Calculated properties

[PBEsol] monoclinic In4Al2N5P in Cm, +2.4% biaxial strain in the (001) plane: mean density of states in a window of roughly ±0.4 eV centred on EF = 0.058 states/eV per atom, energy difference ΔE with respect to the unstrained lattice = 12.47 meV atom⁻¹, mean in-plane stress σ∥ (positive = tensile) = 5.510 GPa
[PBEsol] monoclinic Ti2V2CN in C2/m, -0.5% biaxial strain in the (001) plane: mean density of states in a window of roughly ±0.4 eV centred on EF = 0.610 states/eV per atom, energy difference ΔE with respect to the unstrained lattice = 0.916 meV atom⁻¹, mean in-plane stress σ∥ (positive = tensile) = -2.510 GPa
[TPSS] monoclinic CoPt4Ni3Si8 in Pm: mean density of states in a window of roughly ±0.4 eV centred on EF = 0.270 states/eV per atom
[LDA] cubic Hf4Co7Ge6 in Im-3m: mean density of states in a window of roughly ±0.4 eV centred on EF = 0.437 states/eV per atom
[rSCAN] YSbGa4Al2N8 in I-4m2: mean density of states in a window of roughly ±0.4 eV centred on EF = 0.106 states/eV per atom
[PBE] tetragonal Sr3Ru2O5Br2 in I4/mmm: mean density of states in a window of roughly ±0.4 eV centred on EF = 0.617 states/eV per atom
[PBE] tetragonal Tl2Ba2CuO6 in I4/mmm (remark: doubtful): mean density of states in a window of roughly ±0.4 eV centred on EF = 0.123 states/eV per atom
[PBE] delta-MoN in P6_3mc, -1% biaxial strain in the (0001) plane (remark: doubtful: the average over energy may be far from the value at the Fermi level itself, and can even change the other way): mean density of states in a window of roughly ±0.4 eV centred on EF = 0.416 states/eV per atom
[r2SCAN+rVV10] Co4GeSi3 in P21, +3.6% uniaxial strain along [010], other dimensions held: mean density of states in a window of roughly ±0.4 eV centred on EF = 0.497 states/eV per atom
[PBE] Zr5TiN6 in Pmmm: mean density of states in a window of roughly ±0.4 eV centred on EF = 0.360 states/eV per atom
[LDA] trigonal ordered Hf0.5Zr0.5Mo2N3 in P3m1: mean density of states in a window of roughly ±0.4 eV centred on EF = 0.390 states/eV per atom
[PBEsol] Cr2AgTe4 in Fd-3m, -0.5% biaxial strain in the (001) plane: mean density of states in a window of roughly ±0.4 eV centred on EF = 0.325 states/eV per atom, spin polarization near the Fermi level = 38.10 %, largest single-site spin moment (m_max) = 2.892 μ_B, energy difference ΔE with respect to the unstrained lattice = 0.269 meV atom⁻¹, mean in-plane stress σ∥ (positive = tensile) = -0.321 GPa